First-principles data

Within r2SCAN+D3(BJ), C14H14N4O4 (P-1, no. 2) (at 2 GPa) is found to have a longest distance from O to its first shell of neighbours of 1.223 Å and a change in volume of -9.794 %.

Within r2SCAN+D3(BJ), orthorhombic HgO (under uniaxial strain of +1.5% in the [100] direction) is found to have a longest distance from O to its first shell of neighbours of 2.066 Å and a mean transverse strain of -0.693 %.

the yttrium aluminum oxide YAlO3 (Pnma, no. 62) was studied in DFT (r2SCAN), where its longest distance from O to its first shell of neighbours equals 1.919 Å.

Within rVV10, C6H15N3O7 (P2_1, no. 4) (at 1 GPa) is found to have a longest distance from O to its first shell of neighbours of 1.383 Å and a change in volume of -4.420 %.

Within DFT (r2SCAN), the titanium vanadium tin oxide Ti5VSn2O2 (Amm2, no. 38) is found to have a longest distance from O to its first shell of neighbours of 2.100 Å.

Within hybrid DFT (HSE06), Gd2S3-type Y2O3 (Pnma, no. 62) (at 5 GPa) is found to have a longest distance from O to its first shell of neighbours of 2.611 Å and a change in volume of -3.028 %.

TaNO (C2/m, no. 12) (biaxially strained by +1.6% in the (100) plane) was studied in hybrid DFT (HSE06), where its longest distance from O to its first shell of neighbours equals 1.996 Å and its strain normal to the (100) plane equals -1.617 %.

HfZr2TiO8 (C222) (+1.5% biaxial strain in the (010) plane) was studied in DFT-PBEsol, where its longest distance from O to its first shell of neighbours equals 2.149 Å and its strain normal to the (010) plane equals -1.916 %.